Calculated properties

## β-BeO, F substituting for O (F_O)
hybrid DFT (HSE06) results
transition level above valence band (+1/-1): 7.31 eV
transition level below conduction band (+1/-1): 1.83 eV

## high-temperature GeS₂, N substituting for S (N_S), Wyckoff 4e, x = 0.07, y = 0.17, z = 0.6
hybrid DFT (HSE06) results
transition level above valence band (0/-1): 1.42 eV
transition level below conduction band (0/-1): 2.05 eV

## orthorhombic BiSbS₃ in #62, S vacancy (V_S), 4c site (0.32, 0.25, 0.21)
DD-RSH-CAM results
remark: further charges may be stable
transition level above valence band (+2/0): 1.19 eV
transition level below conduction band (+2/0): 0.67 eV

## RbBS3 in P21/c, B vacancy
r2SCAN with HSE06 band edges results
remark: further charges may be stable
transition level above valence band (-2/-3): 2.63 eV
transition level below conduction band (-2/-3): 0.84 eV

## orthorhombic TiLa₂O₅ in #62, Mn substituting for Ti (Mn_Ti)
hybrid DFT (HSE06) results
remark: further charges may be stable
transition level above valence band (-1/-2): 2.93 eV
transition level below conduction band (-1/-2): 2.20 eV

## scheelite-type ZrGeO₄, O vacancy (V_O)
r2SCAN with HSE06 band edges results
remark: further charges may be stable
transition level above valence band (+2/0): 2.84 eV
transition level below conduction band (+2/0): 2.94 eV

## tetragonal GaAgSiS₄ in #82, Mg substituting for Ga (Mg_Ga)
r2SCAN with HSE06 band edges results
remark: further charges may be stable
transition level above valence band (0/-1): 0.60 eV
transition level below conduction band (0/-1): 2.96 eV

## orthorhombic In₂Ca₃As₄ in #58, Ca vacancy (V_Ca), at (x, y, z) = (0.28, 0.2, 0), Wyckoff 4g
hybrid DFT (HSE06) results
transition level above valence band (0/-1): 0.01 eV
transition level below conduction band (0/-1): 0.86 eV
transition level above valence band (-1/-2): 0.04 eV
transition level below conduction band (-1/-2): 0.83 eV

## monoclinic Bi₁₀O₂₄Se₃ in #5, Pb substituting for Bi (Pb_Bi), 4c site (0.24, 0.5, 0.82)
DD-RSH-CAM results
remark: further charges may be stable
transition level above valence band (+2/-1): 1.69 eV
transition level below conduction band (+2/-1): 3.13 eV

## CuAlTeS in Cc, N on S's site
r2SCAN with HSE06 band edges results
remark: further charges may be stable
transition level above valence band (0/-1): 0.35 eV
transition level below conduction band (0/-1): 2.14 eV

## triclinic Ti₂O₉P₂ in #2, Ga substituting for Ti (Ga_Ti), Wyckoff position 2i (0.14, 0.38, 0.31)
r2SCAN with HSE06 band edges results
remark: further charges may be stable
transition level above valence band (0/-1): 1.68 eV
transition level below conduction band (0/-1): 3.12 eV

## B2AsP in P-4m2, interstitial As
hybrid DFT (HSE06) results
transition level above valence band (+1/0): 0.18 eV
transition level below conduction band (+1/0): 1.62 eV
transition level above valence band (0/-1): 0.99 eV
transition level below conduction band (0/-1): 0.81 eV

## barytocalcite Ba₀.₅Ca₀.₅CO₃, La substituting for Ba (La_Ba)
hybrid DFT (HSE06) results
transition level above valence band (+1/-1): 4.89 eV
transition level below conduction band (+1/-1): 1.83 eV
transition level above valence band (-1/-2): 6.16 eV
transition level below conduction band (-1/-2): 0.56 eV
transition level above valence band (-2/-3): 6.28 eV
transition level below conduction band (-2/-3): 0.44 eV

## MgSn(BO3)2 in R-3, B vacancy
hybrid DFT (HSE06) results
transition level above valence band (+2/+1): 1.03 eV
transition level below conduction band (+2/+1): 4.81 eV
transition level above valence band (+1/0): 2.97 eV
transition level below conduction band (+1/0): 2.88 eV
transition level above valence band (0/-1): 3.14 eV
transition level below conduction band (0/-1): 2.70 eV

## monoclinic Pt₂CuS₄ in #10, Br substituting for S (Br_S), Wyckoff site 2m, x = 0.25, y = 0, z = 0.76
hybrid DFT (HSE06) results
transition level above valence band (+1/0): 0.85 eV
transition level below conduction band (+1/0): 0.05 eV

## monoclinic HfO₂, vacancy-Ca pair (V_O–Ca_Hf)
PBE0 results
transition level above valence band (0/-1): 4.68 eV
transition level above valence band (-1/-2): 5.32 eV